Simulation summary

DD-r²SCAN gives aluminum-site vanadium in rhombohedral perovskite LaAlO3 (net spin 1 μB at charge +1 and 2 μB at charge 0) an ε(+/0) − Ev of 2.97 eV and an Ec − ε(+/0) of 3.28 eV.

RPBE gives Cr at the Cu(111)/TiN(111) coincidence interface with Ti-terminated TiN (one solute atom per 0.66 nm², matched at 4:3 surface cells, rotated by 30°, TiN strained by -2.4% and -2.4%) (remark: the same calculation in r2SCAN missed its lab check; an idealized interface, with no sites tried inside the TiN; the conductor would break within itself first) a change in Griffith work of interfacial separation per solute atom (Rice-Wang, negative if embrittling), solute on the TiN fracture surface of 0.20 eV.

BEEF-vdW on rev-vdW-DF2 geometries predicts that an ordered monolayer of the phosphonic acid C4H11O3P (R-PO(OH)2 → RPO3H* + H*, R = butyl, H* on a surface anion) on clean GaN(10-10) (3.04 molecules per nm², 1 per cell) (remark: not checked against measurements; protons moved, so the layer isn't quite the equation's product) has a ΔE_rxn per molecule (vs uncoated surface + gas, negative if favourable) of -5.05 eV.

optB88-vdW//rev-vdW-DF2 predicts that AlHF/NiAl(100) (Al-terminated) (remark: the same calculation in rev-vdW-DF2 missed its lab check) has a formation energy referenced to solid aluminum and HF gas of -2.82 eV.

r²SCAN+rVV10//rev-vdW-DF2 predicts that SiH2I adsorbed on Si-terminated tetragonal MoSi2(112) precovered with 1.8 C6H6 per nm² (1.65 nm² cell) (remark: the same calculation in rev-vdW-DF2 missed its lab check on clean surfaces) has a reaction energy to form it from the gases SiH4, HI and H2 of -1.74 eV.

optB88-vdW//rev-vdW-DF2 gives the reaction Ru(acac)2(CO)2* → Ru(CH3C(O)CC(CH3)O)(acac)(CO)2* + H* on Al-terminated RuAl(100) precovered with 11.2 H per nm² (1.61 nm² cell, acac: acetylacetonate) (remark: the same calculation in rev-vdW-DF2 missed its lab check on clean surfaces' barriers; the barrier may be far too high, as the path may not begin at the reactant's lowest pose; any barrier to entering the layer is left out) a transition-state energy referenced to the vapour-phase reactant of -3.30 eV.

r2SCAN gives Al on Ge's site next to interstitial Li in diamond-cubic Ge (Fd-3m) (at the measured lattice, charge 0, atom: Al with 4 Ge at 2.41 to 2.49 Å and 1 Li at 2.55 Å, part of the defect) a ground-state partial charge on aluminum from Bader analysis of 1.77 e.

HSE06 ΔSCF on r²SCAN+rVV10 geometries predicts that a C atom (bonded to 3 F and C; C-F 1.32 to 1.41 Å, C-C 1.50 Å) of intact adsorbed hexafluoroacetylacetone (enol) on bare β-Ga2O3(010) (coverage 0.73 per nm²) (remark: not checked against measurements; the surface is metastable, as it has a lower form; at best metastable, as a reacted form is lower; a bond of the surface opens; less sure, as electrons probably drifted into a level that the hole pulls down) has a C 1s binding energy shift relative to gas-phase Hhfac (C bonded to 3 F and C, at 1.34, 1.34, 1.34 and 1.52 Å from its heavy neighbors) of -0.42 eV.

rev-vdW-DF2//r²SCAN+rVV10 gives the reaction Co* + Cl* + C2H6(g) → Co(C2H5)* + HCl(g) at the added Co atom (originally bonded to 4 Cl) on CoCl2(10-14) with one added CoCl2 unit (1.49 nm² cell) (remark: not checked against measurements; another spin state is close in energy; its electronic state is in doubt) a reaction energy of the ligand uptake step of 0.95 eV.

r²SCAN-D4//ωB97X-D3(BJ) gives gaseous BMe2(dmp) (name: (3-dimethylaminopropyl)dimethylborane) (remark: not checked against measurements) a VIE of 8.67 eV and an AIE of 7.54 eV.

RPBE//rev-vdW-DF2 predicts that the reaction Cu(CH3C(O)CHC(CH2)O)(P(CH3)3)* → Cu(P(CH3)3)* + CH3C(O)CHC(CH2)O* on Al/Cu-terminated η2-CuAl(001) (axes b < c < a) (remark: a bond is so stretched that an adsorbate may be little more than its pieces) has an activation energy from the adsorbed reactant of 0.00 eV.

r²SCAN+rVV10 predicts that zinc blende ZnS (stress-free) has a volume per cation site of 38.69 Å^3.